Calculated properties

## SnGe$_{4}$Si [I$\bar{4}$m2, No. 119]
HSE06 results
E$_{form}$: 0.06 eV atom⁻¹

## OsRb$_{2}$O$_{4}$ [I$\bar{4}$2m, No. 121]
PBEsol results
E$_{form}$: -1.36 eV atom⁻¹

## Cu$_{2}$Ni$_{3}$Co$_{2}$ [Cm, No. 8]
r2SCAN results
E$_{form}$: 0.05 eV atom⁻¹

## SnGeSi$_{5}$C$_{3}$ [Cm, No. 8]
r2SCAN results
E$_{form}$: 0.25 eV atom⁻¹